Calculated properties

8H-SiC, +1.6% biaxial strain parallel to (0001), zero out-of-plane strain / GGA-PBE / electron effective mass m*: 0.39 m₀ [expt.: unstrained SiC (alpha, wurtzite, P63mc): electron mass = 0.6 m_e (300 K)]
TiSiO₄ (space group Cmmm, no. 65), uniaxially strained by +2% along [001], zero transverse strain / GGA-PBE / lowest zone-center optical phonon frequency (negative if imaginary): -77.96 cm^-1
HgSTe₄ (space group Pmmn, no. 59) / r²SCAN / crystallographic density Dx: 6.223 g/cm^3 / mean nearest-neighbour distance: 2.747 Å / unit cell dimension a: 6.104 Å / b: 8.666 Å / c-axis length: 7.496 Å / d_avg (Te site to first-shell neighbours): 2.743 Å
CsFeNiF₅ (space group Imma, no. 74) / PBE+U / unit cell dimension a: 6.568 Å / b: 7.601 Å / c-axis length: 10.77 Å
La₂Y₂Ni₃O₁₀ (space group I4/mmm, no. 139) / PBE+U / heat of formation: -2.61 eV per atom
Sc₂ZnO₄ (space group R3m, no. 160) / GGA-PBEsol / volume: 12.2 A^3/atom
ordered Ge₁.₅Sn₁.₅N₄ (space group P6̄, no. 174), biaxially strained by +1.2% in the (0001) plane / GGA-PBE / volume: 15.0 A^3/atom
ordered MgS₀.₅Se₀.₅ (space group P3m1, no. 156), -1% uniaxial strain parallel to [0001] / r2SCAN+D3(BJ) / volume: 24.0 A^3/atom